Al3YN4 (Cm), Cd-for-Y substitution, ordered compound, μi set to the pure elements | r2SCAN with HSE06 band edges (remark: not checked against measurements) | energy of defect formation with the Fermi level at the gap centre: 3.83 eV | favored charge state for the Fermi level at the gap center: -1 e
InGaZnO4 with an amorphous structure, Zn atom (with a share of the trapped electrons; neighbours O at 2.01, 2.09, 2.30 and 2.31 Å; nearest metal Ga at 2.40 Å; 1.72 Å from the defect) at an O vacancy holding one H (charge -1; as H on metal; the missing O was bonded to 1 In, 1 Ga and 1 Zn; nearest metals Ga at 1.7 Å, Zn at 1.7 Å, In at 2.4 Å, Ga at 2.6 Å and In at 2.9 Å) | LAK on r2SCAN geometries (remark: such values missed their lab check; a learned potential made the glass; it may ionize in a larger cell; metals trap two of the electrons, and in HSE06 such forms are almost never as stable as charge +1) | ⁶⁷Zn NQCC (C_Q): 17.6 MHz | quadrupole asymmetry parameter η: 0.40
arsenic occupying an indium lattice site near the interface of HfO2 on In-terminated InAs(001), 3.5 Å into the InAs from interface 2, the lower cation-terminated (001) face of InAs against HfO2, at a site bonded to 4 As | DFT-r2SCAN (remark: one site in one model; one charge is only metastable; the same calculation in HSE06 missed its lab check) | Fermi level position above the InAs VBM where the stable charge state changes between +2 and +1: 0.30 eV | Fermi level position above the InAs VBM where the stable charge state changes between +2 and 0: 0.29 eV | Fermi level position above the InAs VBM where the stable charge state changes between +1 and 0: 0.27 eV
one adsorbed Pb atom on an Ta(110) substrate | transition-state theory on PBEsol with r2SCAN+rVV10's prefactor (remark: the same calculation in r2SCAN+rVV10 missed its lab check on barriers; only a scale, as the barrier is under 3 kT) | adatom hop rate per path along the easy diffusion direction at 400 °C: 4.8e+10 s⁻¹